First-principles data

GGA-PBEsol run on HgZnSSe (space group No. 160) finished: lattice constant a = 4.072 Å, lattice constant c = 19.95 Å, density = 6.555 g/cm³, mean distance to the nearest neighbour = 2.405 Å, shortest distance from Se to its first shell of neighbours = 2.472 Å, longest distance from Se to its first shell of neighbours = 2.631 Å
revPBE run on Ru2NS (space group No. 25) finished: calculated band gap = 0.0 eV